DFT results

According to r2SCAN+rVV10, adsorbed TiF₄ on bare Mo(110) (coverage 0.89 per nm², intact) has a d_min(Ti_ads-Mo_surf) of 2.65 Å, a d_min(F_ads-Mo_surf) of 2.10 Å and a largest-magnitude change in Ti-F bond length on adsorption (signed) of 0.206 Å.